| compound | space group | theory | average volume per atom [Å³ per atom] |
|---|---|---|---|
| GaAgSeS | I2_12_12_1 | PBEsol+D3 | 22.1 |
| CdHgS2 | P3m1 | PW91 | 26.8 |
| Zn3MgSi4N8 | R-3m | DFT-PBE | 8.7 |
| magnesium cadmium zinc oxide (Mg2CdZnO4) | R3m | MACE-MPA-0+D3(BJ) (machine-learned potential) | 10.4 |